Sr$_{2}$Pd$_{3}$ZnGe$_{4}$ [P$\bar{4}$m2], -1% uniaxial strain parallel to [001]; HSE06 hybrid DFT; average DOS within approximately ±0.2 eV of the Fermi level 0.352 states/eV per atom; E(ε) − E(0) 0.338 meV per atom; uniaxial stress σ (positive in tension) -0.752 GPa
Zr$_{2}$Ti$_{2}$Ag [Cmmm]; DFT (PBEsol); average DOS within approximately ±0.2 eV of the Fermi level 1.084 states/eV per atom; G$_{H}$ 41.27 GPa; Young's modulus (Voigt–Reuss–Hill average) 110.0 GPa; Poisson's ratio (Hill) 0.333; longitudinal wave velocity of the polycrystalline aggregate 4.916 km s⁻¹; polycrystalline transverse sound velocity 2.462 km s⁻¹